zinc-blende InN, point defect V_N×, supercell of 32 atoms, under indium-rich conditions / PET-OMat-S (machine-learned potential) / formation energy: 1.02 eV